First-principles data

| Formula | Space group | System | Theory | Result |
|---|---|---|---|---|
| Cs4GaAlBi4 | Pnma | - | r2SCAN | density 5.30 g/cm³; energy above competing phases 2 meV/atom; cohesive energy 2.30 eV/atom |
| tetragonal Ta2Sr3O8 | I41/a, no. 88 | - | r2SCAN | volume 14 Å³ per atom |
| CsNdCuTe3 | P21/m | (10-2) surface | r²SCAN+rVV10 | surface energy 0.4 J/m² |
| orthorhombic Cu2LaO4 | Pmmm, no. 47 | - | r²SCAN+U | bulk modulus 122 GPa |
| hexagonal Pd3K2Te4 | P6222, no. 180 | - | HSE06 | formation energy -0.8 eV per atom |
| orthorhombic RuMgSe4 | Pna21, no. 33 | - | r2SCAN | density 6.11 g/cm³; cohesive energy 3.69 eV/atom |
| rhombohedral ScYN2 | R-3m, no. 166 | - | r2SCAN | magnetic moment 0.0 μB per atom |
| Mg14Ti7O12N9 | P-3m1 | - | PBEsol | shear modulus 149 GPa; Young's modulus 356 GPa |
| ScAsSe2S | P63/m | - | HSE06 | calculated least direct gap 1.79 eV |
| KMgBr3 | R-3 | - | r2SCAN | magnetic moment 0.0 μB per atom |
| CuAu-I ordered InGaAs2 | P-4m2 | - | r²SCAN+rVV10 | formation energy -0.4 eV per atom |
| hexagonal ordered W0.5Mo0.5B4 | P-6m2, no. 187 | - | r2SCAN | magnetic moment 0.0 μB per atom |
| wollastonite-2M (CaSiO3) | - | - | r2SCAN | magnetic moment 0.0 μB per atom |
| cubic AgTe3 | Im-3m, no. 229 | wavelength: 633, thickness: 10 | r²SCAN+rVV10 | least plasma energy over polarisations 6.81 eV; ratio of the second-greatest to the greatest of the three principal plasma energies 1; width of the clear window above the lowest plasmon 0.00 eV; reflectance at 633 nm 89 %; plasmonic quality −ε1/ε2 at 633 nm 3.80; lightness L* 94 |
| PbCu2O2 | C2/c | temperature: 600, bands: hse06, carriers: holes, doping: 19 | strained cells' stresses (r²SCAN+U) | longitudinal modulus, as AMSET was given it 83 GPa |
| cubic WAgO3 | Pm-3m, no. 221 | - | r2SCAN | bulk modulus 245 GPa |
| trigonal GaZn2Cu2 | P3m1, no. 156 | spin-orbit: if heavy | r2SCAN | resistivity at 300 K of a square wire 8 nm wide in r2SCAN, with any correction for spin-orbit coupling 15.4 μΩ cm |
| monoclinic RuAsTe | P21/c, no. 14 | - | r2SCAN | bulk modulus 131 GPa |
| Pt16Sn16S15 | R3 | - | HSE06 | calculated band gap 0.9 eV |
| orthorhombic SbAsTe3 | Pnma, no. 62 | - | phonons at Γ and the response to a field (r²SCAN+rVV10) | static permittivity, as AMSET was given it 84.6; polar phonon's effective energy 15 meV |
| rhombohedral Mg2TeI2 | R3m, no. 160 | - | Meep, on r²SCAN with the gap of HSE06 | wire-grid extinction ratio at 193 nm 30.7 dB; wire-grid transmittance at 193 nm 26 % |
| NiAs-type BeTe | - | - | r2SCAN | volume 19 Å³ per atom |
| hexagonal SnMg6Ca3GeSi3 | P63, no. 173 | - | r2SCAN | shear modulus 40 GPa; Young's modulus 97 GPa |
| tetragonal BeMgTe2(001) surface | I-42d, no. 122 | - | r²SCAN+rVV10 | surface energy 0.7 J/m² |